{"formula": "adsorbate-free Cu(111)", "case": "surface Cu atom (bonded to 9 Cu, and to Si of the adsorbate; level with the adsorbate-free surface's top heavy atom; Cu-Cu 2.49 to 2.58 Å, Cu-adsorbate Si 2.83 Å) beside reacted SiHCl3 (split into Cl2HSi (on Cu) and Cl (on Cu)), coverage 1.14 × 10¹⁴ cm⁻²", "xc": "RPBE ΔSCF on r2SCAN+rVV10 geometries", "remark": "its lab check passed, but had no case like this; other products may be lower", "Cu 2p3/2 core-level binding energy (CLBE, Fermi-level reference, aligned to one measured peak) [eV]": 932.61, "ΔBE(Cu 2p3/2) vs. the substrate peak [eV]": -0.20}